First-principles data

| Compound | Space group | Case | Functional | Relative contribution of four-phonon processes to the scattering of heat-carrying modes at 300 K, from the Boltzmann transport equation with HSE06 [%] | Λ50 at 300 K (phonon BTE, HSE06) [nm] |
|---|---|---|---|---|---|
| BaNiO3 | P63cm | temperature: 300 | HSE06 | 7.7 | 16.8 |
| yttrium molybdate | C2/c | temperature: 300 | HSE06 | 7.6 | 12.9 |